Calculated properties

LDA predicts that the vanadium molybdenum boride VMoB₂ (space group Pmc2₁) (remark: doubtful: it includes the strain energy of another functional's geometry) has a ΔH_mix relative to VB (Pnma) and MoB (Pnma) of -22.34 meV per atom.